Simulation summary

formula  symmetry  system  theory  remark  result
α-cristobalite SiO2(101) with 4.9 single Si-OH groups per nm²  -  reaction O-H* + Sb(NMe2)3 → O-Sb(NMe2)2* + HNMe2 (first ligand exchange), 1.63 nm² cell  RPBE//r2SCAN+rVV10  not checked against measurements  reactant adsorption energy (negative if bound) 0.13 eV; reaction energy from separated reactants to separated products -0.56 eV; reaction energy excluding product desorption (separated reactants to adsorbed products) 0.16 eV; ΔE_des of the gaseous product -0.72 eV
amorphous oxide with a metal composition of In:Ga:Zn = 5:1:3  -  O atom (bonded to 2 In and 1 Ga at 1.87 to 2.11 Å), defect-free, quenched sample 5  DFT (r2SCAN)  such values missed their lab check; a learned potential made the glass  C_Q (e²qQ/h) of ¹⁷O 5.71 MHz; quadrupolar asymmetry parameter ηQ 0.15
gas-phase dissociative ionization e⁻ + Hf(NMe2)3(O2CH) → Hf(NMe2)2(O2CH) + NMe2⁺ (rearranged) + 2 e⁻  -  -  ωB97M-V//ωB97X-D3(BJ)  not checked against measurements  thermodynamic threshold energy at 0 K 9.98 eV
hexagonal GaN  -  substitutional Sr on the Ga site (SrGa), charge 0, spin 1/2, about Cs symmetry, nucleus: Ga with 4 N at 1.92 to 1.98 Å, 1.98 Å from the atom with the most spin  hybrid DFT (HSE06)  the isotropic part lacks core polarization  principal value of A(⁶⁹Ga) closest to zero -67.2 MHz; ⁶⁹Ga A-tensor eigenvalue of intermediate magnitude -70.8 MHz; largest-magnitude principal value of the ⁶⁹Ga hyperfine tensor -76.2 MHz
gaseous GaCl3(py)  -  name: trichloro(pyridine)gallium  binary-encounter-Bethe (BEB) theory on G0W0 levels//ωB97X-D3(BJ)  this method missed its lab check  maximum total electron-impact ionization cross section 25.2 Å²
decomposition of chemisorbed or physisorbed Hf(NH3)F to surface-bound Hf(NH3) and F on Hf/N-terminated HfN(100)  -  -  harmonic transition-state theory on rev-vdW-DF2  this method missed its lab check on barriers  log10 of the forward rate constant in s⁻¹ at 200 °C 0.3; log10 of the forward rate constant in s⁻¹ at 300 °C 2.3; log10 of the forward rate constant in s⁻¹ at 400 °C 3.8; log10 of the reverse rate constant in s⁻¹ at 300 °C, per site at unit coverages 7.6
wurtzite polymorph of ZnO with S substituting for 2.08 of every 100 anions  -  stress-free, Zn48O47S cell, uniform polarization reversal through the layered hexagonal structure  r2SCAN+rVV10  not checked against measurements  activation barrier for ferroelectric switching 116.3 meV per formula unit; energy difference between the reversed and initial states at fixed dopant positions 0.0 meV per formula unit; ½ΔP on switching, c-axis component 84.9 μC/cm²
V_As–2F complex near the Al2O3/Ga-terminated GaAs(001) interface  -  1.7 Å into the GaAs from interface 1, the upper cation-terminated (001) face of GaAs against Al2O3  hybrid DFT (HSE06)  one site in one model  net spin magnetic moment in charge state +1 0.00 μB
4H-SiC  P63mc  Mg on Si's site next to Mg on Si's site, 4H polytype, charge 0, spin 2, on the hexagonal site of Si and the quasi-cubic site of Si, about C1 symmetry, nucleus: Mg with 4 C at 2.05 to 2.15 Å, part of the defect, 2.09 Å from the atom with the most spin  PBEsol on HSE06 geometries  a state with opposed spins is lower; the ground state is unsure; the isotropic part lacks core polarization  ²⁵Mg isotropic hyperfine coupling constant 1.42 MHz; anisotropic ²⁵Mg hyperfine coupling constant b (A∥ = a + 2b) -0.46 MHz
intact Si–O bond close to the interface of SiO2 on Si0.5Ge0.5(001) strained to the Si lattice  -  0.8 Å into the amorphous SiO2 from interface 1, total charge 0, reaction: Si-O + HF → Si-F + H-O  RPBE  one path at one site in one model; an end point may not be fully relaxed; not checked against measurements  ΔEIS vs. neutral site + HF(g) 0.38 eV; ΔETS vs. neutral site + HF(g) 2.00 eV; EFS − E(site⁰) − E(HF, gas) 1.68 eV
silicon (100)-(2×1) with a single chlorine on each dimer atom  -  etch step (*Ge)(*Si)(*SiCl)SiCl + Cl(g) → (*Ge)(*SiCl)SiCl2 + *Si• (Cl• breaking the Si-Si back bond; Ge in place of one of the site's Si neighbours), 1.18 nm² cell  RPBE//r2SCAN+rVV10  not checked against measurements; without the halogen atom's spin-orbit coupling  reactant adsorption energy before reaction (negative means binding) -0.14 eV; reaction energy from the separated reactants to the product -0.72 eV
monoclinic indium gallium zinc oxide InGaZnO4  P2/m  complex of a missing In atom and substitutional N on the O site (VIn–NO), Ga and Zn ordered in rows, charge -1, spin 1/2, on the In site with 6 O at a mean 2.19 Å and the O site with 1 Ga and 3 In at a mean 2.15 Å, about C1 symmetry, nucleus: In with 5 O at 2.03 to 2.18 Å, 3.34 Å from the atom with the most spin  PBEsol on HSE06 geometries  this charge is never the stable one; the isotropic part lacks core polarization  A_iso(¹¹⁵In) 13.7 MHz; axial component of the ¹¹⁵In hyperfine tensor, (A∥ − a_iso)/2 1.75 MHz
glassy ZrF4  -  reaction Zr* + 4 F* + TMEDA(g) → Zr vacancy + ZrF4(TMEDA)(g) (TMEDA = tetramethylethylenediamine) at a top Zr atom (originally bonded to 6 F), 1.39 nm² cell  HSE06-D3(BJ)//r2SCAN+rVV10  not checked against measurements; one site of one small amorphous model  overall reaction energy per removed atom 0.90 eV
zinc-blende GaP  F-43m  Au on Ga's site, charge -1, spin 1/2, about Cs symmetry, nucleus: P with 3 Ga at 2.33 to 2.35 Å and 1 Au at 2.42 Å, with the most spin  r2SCAN on HSE06 geometries  the isotropic part lacks core polarization  A_iso(³¹P) 284 MHz; b(³¹P) (A∥ = a + 2b) 93.3 MHz
C-type Y2O3  -  complex of interstitial O and substitutional Zr on the Y site (O(i)–Zr(Y)), charge -1, C1 symmetry  RPBE at r2SCAN's lattice  -  oxygen–zirconium bond distance in the defect center 2.066 Å
W(CH3)6(ads) → W(CH2)(CH3)5(ads) + H(ads) on the W(110) surface  -  -  harmonic transition-state theory on optB88-vdW//rev-vdW-DF2  the same calculation in rev-vdW-DF2 missed its lab check on barriers  log10 of the reverse rate constant in s⁻¹ at 300 °C, per site at unit coverages -13.3
an O vacancy in amorphous In-Sn oxide (In:Sn = 5:1)  -  mean over sites  DD-PBE0  a learned potential made the glass; leaves out levels buried in the valence band, so may be too shallow; some of its traps are shallow in r2SCAN, and may ionise in a larger cell  Ed − EC (filled KS defect level), q = 0 -1.23 eV
Langmuir–Hinshelwood step cyclo[CH(O)CH2CH2CHCHCH2CH2CH](a) + O(a) → cyclo[CCH(O)CH2CH2CHCHCH2CH2](a) + OH(a) over Rh(100)  -  -  r2SCAN+rVV10//rev-vdW-DF2  not checked against measurements  ΔEr (each adsorbed species calculated separately) -0.69 eV
C interstitial (C_i) near the interface, nitrided SiO2 on 4H-SiC polar faces  -  0.6 Å into the amorphous SiO2 from interface 2, the C face, (000-1), of 4H-SiC against nitrided SiO2, bonded to 1 C + 1 O at charge +2, bonded to 1 C + 1 O + 1 Si at charge -2  HISS  one site in one model; a metastable level in HSE06; includes a wider rearrangement of the stack; the same calculation in HSE06 missed its lab check  trap energy ET − EV for the +2/+1 transition, with EV of 4H-SiC 0.97 eV; trap energy ET − EV for the +1/0 transition, with EV of 4H-SiC 0.06 eV
hexagonal niobium nitride NbN  P-6m2  In in solid solution, rich limits set by the pure elements or spontaneous vacancies, ignoring other compounds  PBEsol on r2SCAN geometries  not checked against measurements  activation energy for interstitial diffusion at equilibrium under Nb-rich conditions, referenced to the most stable site 11.70 eV; activation energy for interstitial diffusion at equilibrium under N-rich conditions, referenced to the most stable site 14.36 eV
amorphous In-Zn oxide (In:Zn = 1:2)  -  O atom (bonded to 3 In and 1 Zn at 2.02 to 2.26 Å), defect-free, quenched sample 3  HSE06 on r2SCAN geometries  such values missed their lab check; a learned potential made the glass  C_Q (e²qQ/h) of ¹⁷O -2.79 MHz
GaN (P63mc) with Sc on 2.78% of the Ga sites (1.2×10²¹ cm⁻³)  -  periodic array of neutral dopants, at the undoped r2SCAN lattice, no spin-orbit coupling  LAK on r2SCAN geometries  not checked against measurements  center of gravity of the scandium d level in the conduction band referenced to the valence band maximum 5.15 eV; minimum energy E_min of the Sc d-derived band in the CB (vs. VBM) 4.84 eV; Sc d-level top in the CB (relative to VBM) 5.57 eV; occupancy of the Sc d level in the conduction band 0.0 %; proportion of the scandium d level in the conduction band residing on scandium 54 %
fluorinated rutile SnO2(110), with 9.3 F per nm²  -  reaction SnH3* + F* + SiH4(g) → SnH4* + SiH3F(g) at a top Sn atom (originally bonded to 5 O and 1 F), 1.29 nm² cell  RPBE//r2SCAN+rVV10  not checked against measurements; a state may be metastable; sensitive to the slab's thickness; the last uptake includes an O atom's return to its site  reaction energy of the ligand's uptake -0.48 eV
cubic Cu  Fm-3m  (111) cleavage with Sn replacing Cu atoms at the fracture plane, 2.01 Sn per nm² or 1 per 9 primitive cells of the plane, neutral cell, cut between atomic planes 2.06 Å apart  DFT (r2SCAN)  -  cohesive stress at a rigid separation of 0.25 Å 17.1 GPa; cohesive stress at a rigid separation of 0.45 Å 20.0 GPa; cohesive stress at a rigid separation of 0.65 Å 19.0 GPa; cohesive stress at a rigid separation of 0.9 Å 15.8 GPa; cohesive stress at a rigid separation of 1.4 Å 9.27 GPa; cohesive stress at a rigid separation of 2.2 Å 3.34 GPa
amorphous Ga-Zn oxide (Ga:Zn = 1:5)  -  10 non-hydroxyl O atoms (those within 4 Å of the defect) at interstitial H (charge +1; as a hydroxyl; nearest metals Zn at 2.4 Å, Zn at 2.4 Å, Zn at 2.5 Å, Zn at 2.5 Å and Zn at 2.7 Å)  DFT (r2SCAN)  not checked against measurements; a learned potential made the glass; without the cell's charged background, about 0.2 eV higher per unit of positive charge  average initial-state O 1s core-level binding energy shift relative to the same atoms in the defect-free structure 0.08 eV
cubic zirconium nitride ZrN  Fm-3m  vacancy-mediated Os diffusion, on Zr's site, paired with a vacancy of Zr  DFT (r2SCAN)  this method missed its lab check; a structure wasn't relaxed in its final electronic state  diffusion activation energy at constant vacancy concentration 2.45 eV
cubic aluminum phosphide AlP  F-43m  in shear on (111) along [-1-12], other stresses relaxed  DFT (PBEsol)  not checked against measurements; in r2SCAN an instability sets in before the peak  engineering shear strain γ at the ideal shear strength 29.6 %
alpha-Al2O3  R-3c  Cl on O's site next to Y on Al's site, charge +2, spin 1/2, about C1 symmetry, nucleus: O with 3 Al at 1.86 to 1.94 Å and 1 Y at 2.09 Å, 2.2 Å from the atom with the most spin  DD-PBE0 on HSE06 geometries  -  isotropic ¹⁷O HFCC -54.9 MHz; anisotropic part b of the ¹⁷O hyperfine interaction (A∥ = a_iso + 2b) -29.9 MHz; ¹⁷O CQ -2.77 MHz; spin-up minus spin-down electron count in the atom's Voronoi cell 0.169 electrons
atomic Rh adsorbed on Al/Rh-terminated RhAl(110) precovered with 11.9 Al per nm²  -  1.01 nm² cell  rev-vdW-DF2  -  adsorbate net charge from Bader charge analysis -2.03 e; work-function difference between the surface with and without the adsorbate -0.09 eV; highest adsorbate normal-mode frequency (harmonic approximation) 150 cm^-1
LiNbO3-type LiTaO3  -  substitutional Co on the Ta site (CoTa)  r2SCAN with HSE06 band edges  a further charge may be stable; this method missed its lab check  highest stable defect charge state 4 e; lowest charge state that is stable -3 e
reaction RuCp2* → Ru(cyclo[CCHCHCHCH])(Cp)* + H* on Al-terminated RuAl(100) precovered with 16.1 H per nm²  -  1.61 nm² cell  harmonic transition-state theory on rev-vdW-DF2  this method missed its lab check on clean surfaces' barriers; the barrier may be too high, as the path starts above the reactants' lowest state; the barrier may be too low, as DFT didn't follow the whole path; any barrier to entering the layer is left out; may be too fast, as any rise to the separated fragments isn't counted  log10 of the reactive uptake coefficient at 300 °C, excluding site blocking by the layer 0.0
tetragonal Nb-Al compound NbAl3  I4/mmm  migration of the S interstitial, at the highest saddle for diffusion within the (001) plane, S next to 4 Al and 2 Nb, host Al displaced off the lattice sites  DFT (r2SCAN)  -  net Bader charge of sulfur -1.99 e; S Bader volume 19.5 Å³